First-principles data

We ran r2SCAN+SOC on Ir1 O6 Pt1 Sr2 (space group C2/m) and found that its orbital moments (spins along [1 0 −0.59], Ir) is 0.067 μB and its orbital moments (spins along b, Ir) is 0.032 μB.

We ran r2SCAN+SOC on Au6 Cr1 Mg1 (space group P4/mmm) and found that its orbital moments (spins along a, Cr) is -0.026 μB.

We ran r2SCAN+SOC on Fe1 La1 O4 (space group I4_1/amd) and found that its orbital moments (spins along c, Fe) is 0.016 μB and its orbital moments (spins along a, Fe) is -0.019 μB.

We ran r2SCAN+SOC on Mn1 Ni14 W1 (space group P4/mmm) and found that its orbital moments (spins along c, W) is 0.040 μB, its orbital moments (spins along c, Mn) is 0.014 μB, its orbital moments (spins along a, W) is 0.023 μB and its orbital moments (spins along a, Mn) is 0.018 μB.

We ran r2SCAN+SOC on Mn1 Nb1 O4 (space group C2/m) and found that its orbital moments (spins along b, Mn) is -0.008 μB.

When Mn2 Ti1 Zr1 (space group P4/mmm) is calculated with r2SCAN+SOC, the orbital moments (spins along c, Zr) is -0.031 μB, the orbital moments (spins along c, Mn) is 0.003 μB, the orbital moments (spins along a, Zr) is -0.022 μB, the orbital moments (spins along a, Ti) is -0.016 μB and the orbital moments (spins along a, Mn) is 0.001 μB.

We ran r2SCAN+SOC on Cu2 Mn1 Si1 Te4 (space group I-42m) and found that its orbital moments (spins along c, Mn) is 0.032 μB and its orbital moments (spins along a, Mn) is 0.020 μB.

We ran r2SCAN+SOC on Co2 Fe1 Ge2 (space group Pmma) and found that its orbital moments (spins along b, Fe) is 0.059 μB and its orbital moments (spins along c, Fe) is 0.056 μB.

When Co2 Mn1 Mo1 (space group P4/mmm) is calculated with r2SCAN+SOC, the orbital moments (spins along c, Mo) is -0.025 μB, the orbital moments (spins along c, Mn) is 0.013 μB and the orbital moments (spins along a, Mn) is 0.013 μB.

We ran r2SCAN+SOC on Cu6 Mn1 Se8 Ta1 (space group F-43m) and found that its orbital moments (spins along c, Mn) is 0.024 μB and its orbital moments (spins along a, Mn) is 0.023 μB.

When B1 Fe1 N1 Y1 (space group P4/nmm) is calculated with r2SCAN+SOC, the orbital moments (spins along c, Y) is 0.000 μB, the orbital moments (spins along a, Y) is -0.004 μB and the orbital moments (spins along a, Fe) is 0.035 μB.

We ran r2SCAN+SOC on La2FeAlO6 (space group R-3) and found that its orbital moments (spins along [1 0.92 0], Fe) is 0.016 μB and its orbital moments (spins along [−0.76 1 0.27], Fe) is 0.016 μB.